compound, symmetry, theory, remark, formation enthalpy [eV atom⁻¹]
AlInO3, R3c, PW91, -, -2.3
Cs2ScInF6, Fm-3m, PET-MAD-S 1.6 (machine-learned potential), -, -3.3
Li4Ge4Ta3NbO20, Pm, SevenNet-l3i5 (machine-learned potential), -, -2.3
HfNb3O8, Pmmm, r²SCAN, doubtful: it includes the strain energy of another functional's geometry, -2.9